{"formula": "ZrV15P64", "sg": "C2", "xc": "r²SCAN", "rigidity modulus [GPa]": 60, "Young's modulus (Y) [GPa]": 144}
{"formula": "AuBi3Ni", "sg": "P21/m", "xc": "PBEsol", "rigidity modulus [GPa]": 18, "Young's modulus (Y) [GPa]": 49}
{"formula": "O9Sc2Sn3", "sg": "P63/mcm", "xc": "r²SCAN", "rigidity modulus [GPa]": 44, "Young's modulus (Y) [GPa]": 119}
{"formula": "GeMn3Ta2", "sg": "P63/mmc", "xc": "r²SCAN", "rigidity modulus [GPa]": 119, "Young's modulus (Y) [GPa]": 292}
{"formula": "La4P2I3", "sg": "P-3m1", "xc": "r2SCAN+rVV10", "rigidity modulus [GPa]": 17, "Young's modulus (Y) [GPa]": 44}
{"formula": "fluorite-type platinum dialuminide", "xc": "r²SCAN", "rigidity modulus [GPa]": 44, "Young's modulus (Y) [GPa]": 121}
{"formula": "stannite Cu2HgSnSe4", "sg": "I-42m", "xc": "r2SCAN+rVV10", "rigidity modulus [GPa]": 21, "Young's modulus (Y) [GPa]": 56}
{"formula": "NbPdTi2", "sg": "P4/mmm", "xc": "r²SCAN", "rigidity modulus [GPa]": 53, "Young's modulus (Y) [GPa]": 141}